At the PBEsol+DMFT level, CaFe2Si2 [I4/mmm] (+2% uniaxial strain along [100]) shows a largest lasting moment of a d shell in the paramagnet of 1.178 μB, a largest instantaneous moment of a d shell of 2.024 μB and a mass enhancement of the quasiparticles of 2.605. According to PBEsol, F6IrLu [R-3] has a formation energy of -2.60 eV per atom.